DFT results

r²SCAN gives a neutral Pd vacancy (site 2 of 5) in MgZr3Pd12 (P4/mmm) (32-atom cell) a density of states N(E) averaged over approximately EF ± 0.4 eV of 0.332 states/eV per atom.
r²SCAN gives Rh3Ga2Al2 (R-3m, rhombohedral) a density of states N(E) averaged over approximately EF ± 0.4 eV of 0.394 states/eV per atom.
r2SCAN+rVV10 predicts that Mn replacing Sc in LaScAl2 (Fm-3m, cubic) (1 of 8 replaced) has a density of states N(E) averaged over approximately EF ± 0.4 eV of 0.453 states/eV per atom, a spin polarisation in the vicinity of the Fermi level of 3.12 %, a net spin magnetisation per cell of 4.596 μ_B and a maximum local spin moment of 4.410 μ_B.
HSE06 predicts that a neutral Si vacancy in GdAl2Si2 (P-3m1, trigonal) (simulation box of 30 atoms) has a density of states N(E) averaged over approximately EF ± 0.4 eV of 0.293 states/eV per atom, a spin polarisation in the vicinity of the Fermi level of 7.57 %, a net spin magnetisation per cell of 43.55 μ_B and a maximum local spin moment of 7.148 μ_B.
HSE06 predicts that a neutral Mo vacancy (next to 6 Nb and 2 Ta) in TaNb3Mo4 (Pmmm, orthorhombic) (simulation box of 32 atoms) has a density of states N(E) averaged over approximately EF ± 0.4 eV of 0.658 states/eV per atom.
HSE03 predicts that MgAu5Bi (P4/mmm, tetragonal) has a density of states N(E) averaged over approximately EF ± 0.4 eV of 0.319 states/eV per atom.
HSE06 predicts that Ca replacing Ba (site 2 of 2) in Ba3ScZr2O9 (P-3m1, trigonal) (1 of 6 replaced) has a density of states N(E) averaged over approximately EF ± 0.4 eV of 0.500 states/eV per atom.
HSE12 predicts that a neutral Ta vacancy (site 1 of 3) in TiTa3Nb2C3 (P3m1, trigonal) (simulation box of 36 atoms) has a density of states N(E) averaged over approximately EF ± 0.4 eV of 0.384 states/eV per atom.
HSE06 gives Al substituting for Si (site 1 of 6) in SnSi6C4Ge3 (P1) (1 in 18) a density of states N(E) averaged over approximately EF ± 0.4 eV of 0.085 states/eV per atom.
PBEsol gives Ta2Nb2TiC5 (R3m, rhombohedral) a density of states N(E) averaged over approximately EF ± 0.4 eV of 0.325 states/eV per atom.
vdW-DF-cx gives Pt replacing Ni in Ni3In2Se2 (R-3m, rhombohedral) (1 of 12 replaced) a density of states N(E) averaged over approximately EF ± 0.4 eV of 0.519 states/eV per atom.
PBEsol gives a neutral Au vacancy (14-fold site) in CaAu6Ge2 (P4/mmm, tetragonal) (simulation box of 36 atoms) a density of states N(E) averaged over approximately EF ± 0.4 eV of 0.330 states/eV per atom.
rMS-RPBEl gives SrGa2Al6 (P4/mmm) a density of states N(E) averaged over approximately EF ± 0.4 eV of 0.410 states/eV per atom.
r2SCAN+D3(BJ) gives NbMoS2Se2 (Pmm2, orthorhombic) a density of states N(E) averaged over approximately EF ± 0.4 eV of 0.482 states/eV per atom.
HSE06 predicts that a neutral O interstitial in La3Pd4 (R-3, rhombohedral) (simulation box of 28 atoms) has a density of states N(E) averaged over approximately EF ± 0.4 eV of 0.438 states/eV per atom.
TM gives La2PdNi3As4 (P-4m2, tetragonal) (remark: doubtful: the average over energy may be far from the value at the Fermi level itself, and can even change the other way) a density of states N(E) averaged over approximately EF ± 0.4 eV of 0.487 states/eV per atom.
r2SCAN+rVV10 gives PtPdNi3 (C2/m, monoclinic) a density of states N(E) averaged over approximately EF ± 0.4 eV of 1.016 states/eV per atom, a spin polarisation in the vicinity of the Fermi level of -65.79 % and a maximum local spin moment of 0.949 μ_B.
r²SCAN gives Ni replacing Co (site 5 of 6) in Co3Ag2 (P3m1, trigonal) (doped with 5.56% nickel) a density of states N(E) averaged over approximately EF ± 0.4 eV of 0.688 states/eV per atom, a spin polarisation in the vicinity of the Fermi level of -62.27 %, a net spin magnetisation per cell of 32.53 μ_B and a maximum local spin moment of 2.045 μ_B.
PBEsol predicts that the Y2Au2Pb (100) surface (P42/mnm, tetragonal) (t_film = 4.0 Å) has a density of states N(E) averaged over approximately EF ± 0.4 eV of 0.746 states/eV per atom.
rev-vdW-DF2 predicts that Hf3PtS4Te4 (P2/m, monoclinic) has a density of states N(E) averaged over approximately EF ± 0.4 eV of 0.292 states/eV per atom.
r²SCAN predicts that TaNb14Mo (P4/mmm, tetragonal) has a density of states N(E) averaged over approximately EF ± 0.4 eV of 1.305 states/eV per atom.
LDA (VWN) predicts that Sb substituting for Si in Ni3Si (Pm-3m) (1 in 8) has a density of states N(E) averaged over approximately EF ± 0.4 eV of 0.578 states/eV per atom.
r2SCAN-L predicts that PdNiAuIn2 (P3m1, trigonal) has a density of states N(E) averaged over approximately EF ± 0.4 eV of 0.473 states/eV per atom.
PBEsol gives a neutral Ir vacancy in IrCuIn4 (Fmmm, orthorhombic) (simulation box of 24 atoms) a density of states N(E) averaged over approximately EF ± 0.4 eV of 0.476 states/eV per atom.
HSEsol predicts that a neutral Ta vacancy (site 2 of 2) in NaSr2Ta3O9 (P-3m1) (30-atom cell) has a density of states N(E) averaged over approximately EF ± 0.4 eV of 0.224 states/eV per atom.
optB88-vdW gives Zr5NbCN5 (P4/mmm, tetragonal) a density of states N(E) averaged over approximately EF ± 0.4 eV of 0.293 states/eV per atom.
HSE06 gives a neutral Ba vacancy in BaAg2Sn3 (P6/mmm) (36-atom cell) a density of states N(E) averaged over approximately EF ± 0.4 eV of 0.314 states/eV per atom.
PBEsol gives Mn substituting for Ti (site 4 of 5) in Ti5GeSi2 (Ama2) (1 in 20) a density of states N(E) averaged over approximately EF ± 0.4 eV of 0.724 states/eV per atom, a spin polarisation in the vicinity of the Fermi level of 3.11 %, a net spin magnetisation per cell of 3.124 μ_B and a maximum local spin moment of 2.704 μ_B.
PBEsol gives NiPS (P21/c, monoclinic) a density of states N(E) averaged over approximately EF ± 0.4 eV of 0.553 states/eV per atom.
SCAN predicts that N substituting for C (next to 4 Si) in GeSi2C2Sn (Pmm2) (1 in 8) has a density of states N(E) averaged over approximately EF ± 0.4 eV of 0.179 states/eV per atom.
EV93 gives In replacing Au in MgAu2Sn (P4/mmm, tetragonal) (1 of 16 replaced) a density of states N(E) averaged over approximately EF ± 0.4 eV of 0.326 states/eV per atom.
HSE06 gives Hf replacing Sc (next to 2 Cu and 10 Ga) in Sc3Cu2Ga9 (C2/m, monoclinic) (1 of 6 replaced) a density of states N(E) averaged over approximately EF ± 0.4 eV of 0.265 states/eV per atom.